## Ag2P2Te3S3 (space group Cm)
PET-OMat-S (machine-learned potential) results
remark: doubtful: the cell and its end members may not have kept one structure
ΔE_mix vs. C2/m AgPS3 and C2/m AgPTe3: 31.46 meV atom⁻¹